Formula, Space group, System, Theory, Remark, Result
Li2BiNbO6, R3, -, PBEsol, doubtful, hole effective mass (harmonic mean over directions) 2.174 m₀
PbCd5Se6, P3m1, +1.2% biaxial strain in the (0001) plane, PBE, -, volume per atom 31.8 Å^3/atom
Zn2SeTe, P1, -, Stillinger-Weber (force field), -, volume per atom 25.6 Å^3/atom
intermetallic CoCu4, P-1, -, r²SCAN, -, net magnetic moment μ 0.00 μ_B/atom